{"formula": "thermal ALD of Ru on Ru(0001) from RuF5, then HCHO", "case": "doses: 10 Pa for 2 s then 100 Pa for 10 s, with 5 s purges", "xc": "a mean-field microkinetic model on r2SCAN+rVV10//rev-vdW-DF2 (worse than guessing on published processes)", "remark": "this model missed its lab check; the window has gaps", "highest temperature of the ALD window, scanned from 50 to 400 °C [°C]": 400}